| Crystal | Symmetry | Method | Remark | Formation energy [eV per atom] | experiment |
|---|---|---|---|---|---|
| SnZrHfTe6 | P312 | HSE06+D3(BJ) | - | -0.67 | - |
| Ni3ZrSi2 | P6/mmm | DFT (r2SCAN) | doubtful | -0.69 | - |
| AlGaCu2O4 | I-4 | RPA@r2SCAN | - | -1.79 | - |
| AlZn2LiLa | Imm2 | AM05 | doubtful: it includes the strain energy of another functional's geometry | -0.16 | - |
| Co4PtSc | F-43m | SevenNet-l3i5 (machine-learned potential) | - | -0.32 | - |
| PbTiCa2O6 | Fm-3m | DFT-LDA | doubtful: it includes the strain energy of another functional's geometry | -2.64 | - |
| wurtzite HgSe | P63mc | PET-OMAD-S (machine-learned potential) | - | -0.20 | HgSe (α, F-43m): formation enthalpy = -57.011 kJ/mol (298 K) |
| Ir2SmGe2 | I4/mmm | DFT (PBEsol) | - | -0.75 | - |
| Sb4Se4TeS | P2/m | HSE06+D3(BJ) | - | -0.22 | - |
| Ga4AlAsSb4 | R3m | TPSS | doubtful: it includes the strain energy of another functional's geometry | -0.15 | - |
| TiWSe2Te2 | P3m1 | rVV10 | - | -0.46 | - |
| AlSrSi | I4_1md | hybrid DFT (HSE06) | doubtful: it includes the strain energy of another functional's geometry | -0.38 | - |
| Hf2PtSe4Te2 | Cm | PET-MAD-S 1.6+D3(BJ) (machine-learned potential) | - | -0.97 | - |
| Ti6Nb2MoNi3 | Cmmm | DFT (PBEsol) | doubtful: it relaxed to a cell whose proportions differ from the given one's by over 8% | -0.21 | - |
| Ni4SiAs3 | P-6m2 | SCAN+rVV10 | doubtful: it includes the strain energy of another functional's geometry | -0.37 | - |
| Ag3Zn | Pm-3m | rev-vdW-DF2 | - | -0.03 | - |